DFT-r2SCAN run on ordered Hf0.5Ti0.5Rh3 in P4/mmm, Mn incorporated on the Hf sublattice, 1-in-4 replacement (remark: doubtful) finished: substitution energy E_sub = 2.32 eV